When a substitutional Rh dopant (Rh_Al) in cubic aluminium (Al) in Fm-3m is calculated with LAK + defect scattering theory, the dρ_0/dc (c → 0) is 4.23 μΩ cm per at.%.